Calculated properties

rhombohedral Nb₄SiSe₈ in R3m, no. 160 by HSE06 → computed Eg 0.84 eV
orthorhombic RbFeCl₃·2H₂O in Pcca, no. 54 by r2SCAN+U → computed Eg 3.38 eV